crystal & system & functional & remark & average bond length in cation layer 7 from the surface with the higher vacuum level [Å] & average bond length in cation layer 8 from the surface with the higher vacuum level [Å] \\
\hline
substrate-free Hf0.5Zr0.5O2 film 8 cation layers thick, cut parallel to the (110) plane of the monoclinic P21/c crystal & 1 HF adsorbed on each side of the slab per 38 Å² cell, alternating Hf and Zr cation planes & r2SCAN+rVV10 & not checked against measurements; sensitive to the arrangement of H & 2.139 & 2.080 \\